[DFT (r2SCAN)] ZrPd₂Si₂ (space group No. 36), (010) face, 11.2 Å film: electronic density of states near the Fermi level (within about 0.2 eV) = 0.464 states/eV per atom
[DFT (r2SCAN)] MoCoGe, (001) film, about 14 Å thick (on the ordered crystal's own axes), with Zr for the outermost Mo (remark: doubtful: the cells may be in different spin or electronic states, so their differences needn't come from the stated change): electronic density of states near the Fermi level (within about 0.2 eV) = 0.663 states/eV per atom
[DFT (r2SCAN)] Ba₃CaMg (space group No. 63): electronic density of states near the Fermi level (within about 0.2 eV) = 1.437 states/eV per atom
[DFT (r2SCAN)] Ag₂Zn₃Ga₂ (space group No. 12), (001) face, 6.5 Å film: electronic density of states near the Fermi level (within about 0.2 eV) = 0.302 states/eV per atom